Calculated properties

Calculations on titanium in an interstitial position in germanium (at the measured lattice, charge +1, spin 3/2, about Td symmetry, nucleus: Ge with 4 Ge at 2.45 Å, 6.33 Å from the atom with the most spin, mean of 24 alike) with HSE06 (remark: the isotropic part lacks core polarization) yield a ⁷³Ge isotropic HF parameter a of -0.74 MHz and a ⁷³Ge dipolar hyperfine constant T (A∥ = a_iso + 2T) of -0.05 MHz. With LC-ωPBE-D3(BJ)/SMD//B3LYP-D4 with no outer waters and a literature proton hydration energy, we obtain for [Au(C3H4N2)(H2O)3]³⁺(aq) ⇌ [Au(C3H4N2)(OH)(H2O)2]²⁺(aq) + H⁺(aq) (ligand, in any protonation state: pyrazole) (remark: the same calculation in ωB97M-V/SMD missed its lab check; the method's mean absolute error on like measurements is 4.1 log units) a pKa (25 °C) of -14.6. With PBEsol ΔSCF on HSE06 geometries, we obtain for an O atom (bonded to 2 Si at 1.62 to 1.63 Å with an angle of 147°; 2.3 Å from the defect's centre; 4.5 Å into the amorphous SiO2 from the interface) at an O vacancy (charge 0; 5.6 Å into the amorphous SiO2 from the interface) in a stack of SiO2/strained-Si0.75Ge0.25(001) (in-plane lattice constant of Si) (remark: atoms' shifts narrowly missed their lab check; one small model of the interface; the alloy is an ordered stand-in) an E_B − ⟨E_B⟩ for O 1s (average taken inside the amorphous SiO2 without the defect) of -0.32 eV, an O 1s ΔBE (initial-state part, ref. mean BE inside a-SiO2 without the defect) of 0.04 eV and an O 1s final-state shift, referenced to the mean peak position in the interior of the pristine amorphous SiO2 of -0.36 eV. With r2SCAN+rVV10, we obtain for a freestanding (101)-oriented tetragonal HfO2 (P42/nmc) thin film with a thickness of 5 cation layers (orientation given for a 3.6 × 3.6 × 5.2 Å bulk cell, each surface carrying 5 adsorbed H2O per 45 Å²) (remark: not checked against measurements; the bare film is only metastable; it may have no barrier to the lower form; some molecules are loosely bound and turn easily; sensitive to the arrangement of H; only metastable) an ionisation energy minus that of the adsorbate-free film (taken from the bulk valence band edge, mean of both sides) of -2.06 eV. Calculations on one triplet O2 molecule in GeS2 with an amorphous structure (at one cell's bottleneck, in a ring of 9 Ge and 9 S atoms, centred 2.48 Å from the nearest atom of the undisturbed glass, closest contact O to S 3.00 Å) with r2SCAN on r2SCAN+rVV10 geometries (remark: not checked against measurements; a learned potential made the glass; the search can miss sites where the gas takes an electron or reacts; the top is approximate, as no saddle converged) yield a permeation barrier (highest point on the lowest-barrier path through the glass, relative to the free gas) of 0.34 eV and a bottleneck energy of the easiest diffusion path through the glass, relative to the most stable site of 0.43 eV. With harmonic transition-state theory on rev-vdW-DF2, we obtain for the elementary step RuCl2(CO)3(ads) + H(ads) → RuCl(CO)3(ads) + HCl(ads) on Al-terminated RuAl(100) at a precoverage of 13.0 H nm⁻² (1.07 nm² surface supercell) (remark: this method missed its lab check on clean surfaces' barriers; the layer rearranges into a higher form than its reference, and a lower one may exist; it may split as it lands; only an estimate, as no saddle converged; may be too fast, as any rise to the separated fragments isn't counted) a log10 of the site-normalized forward rate constant in s⁻¹ at unit coverages, 200 °C of -10.6, a log10 of the site-normalized forward rate constant in s⁻¹ at unit coverages, 300 °C of -6.4 and a log10 of the site-normalized forward rate constant in s⁻¹ at unit coverages, 400 °C of -3.4. With TASK, we obtain for near-interfacial F_i defect in an a-Al2O3/a-InGaZn4O7 stack (d = 3.7 Å from interface 1 into a-Al2O3, bonding: 1 Al (q = +1), 2 Al (q = -1)) (remark: one site in one model; shallow levels aren't counted) a stable defect charge from VBM to CBM of amorphous InGaZn4O7 of -1 e. With r2SCAN with a full core hole, we obtain for an O atom (neighbours Ga at 1.89 Å (which has 3 O), Zn at 1.93 Å (4 O), In at 2.11 Å (5 O); 3.18 Å from the defect) at an O vacancy (charge 0; the missing O was bonded to 2 In, 1 Ga and 1 Zn; nearest metals Zn at 1.7 Å, Ga at 1.7 Å, In at 2.6 Å, In at 3.0 Å and In at 3.7 Å) in amorphous In-Ga-Zn oxide (In:Ga:Zn = 3:2:1) (1 eV broadening, energy scale calibrated to ZnO's measured peak) (remark: not checked against measurements; a learned potential made the glass) a X-ray absorption cross-section σ at O K-edge peak 1 of 5 of 0.68 Mb, an O K-edge XANES peak height (absolute cross section, 2nd of 5 peaks) of 0.71 Mb, an O K-edge absorption cross section at the 3rd of 5 peaks of 0.70 Mb, an O K-edge NEXAFS peak height (absolute cross section, 4th of 5 peaks) of 0.72 Mb and an O K-edge NEXAFS peak height (absolute cross section, 5th of 5 peaks) of 0.44 Mb. Calculations on Hf on Al's site next to S on N's site in wurtzite AlN (P63mc) (in its lowest form at each charge) with r2SCAN (remark: not checked against measurements) yield a (+1/0) level relative to the valence band maximum of 4.05 eV, a pressure coefficient of the (+1/0) charge transition level with respect to the valence band edge of 3 meV/GPa and a pressure coefficient of E_C − ε(+1/0) of 39 meV/GPa. Calculations on gaseous Sn(dmamp)2 (name: bis(1-dimethylamino-2-methyl-2-propoxo)tin) with G0W0@ωB97X-D3(BJ)//ωB97X-D3(BJ) (remark: not checked against measurements) yield an E_B of occupied level 14 (numbered from the HOMO, degenerate levels grouped) of 14.7 eV, an E_B of occupied level 15 (numbered from the HOMO, degenerate levels grouped) of 15.0 eV, an E_B of occupied level 16 (numbered from the HOMO, degenerate levels grouped) of 16.1 eV, an E_B of occupied level 17 (numbered from the HOMO, degenerate levels grouped) of 16.6 eV, an E_B of occupied level 18 (numbered from the HOMO, degenerate levels grouped) of 17.8 eV and an E_B of occupied level 19 (numbered from the HOMO, degenerate levels grouped) of 19.9 eV. Calculations on the zirconium-zirconium pair (Zr_{Si}–Zr_{Si}) in alpha-quartz silicon dioxide (charge +1, spin 1/2, about C1 symmetry, nucleus: Zr with 6 O at 1.90 to 2.83 Å, part of the defect, 2.17 Å from the atom with the most spin) with DD-PBE0 on HSE06 geometries (remark: the isotropic part lacks core polarization) yield an anisotropic component (A∥ − A_iso)/2 of the ⁹¹Zr hyperfine tensor of -0.26 MHz. Calculations on an O atom (bonded to 2 Ga and 1 Zn; to 3 Ga and 1 Zn without the defect; 2.68 Å from the defect) at an O vacancy (charge 0; the missing O was bonded to 1 In, 1 Ga and 1 Zn; nearest metals In at 2.3 Å, Zn at 2.3 Å, Ga at 2.6 Å, Ga at 2.6 Å and Zn at 3.2 Å) in a-In–Ga–Zn–O with cation ratio In:Ga:Zn = 1:4:1 with LAK on r2SCAN geometries (remark: such values missed their lab check; a learned potential made the glass; it may ionize in a larger cell; includes a lasting rearrangement of the glass) yield a nuclear quadrupole coupling constant C_Q of ¹⁷O of 4.89 MHz.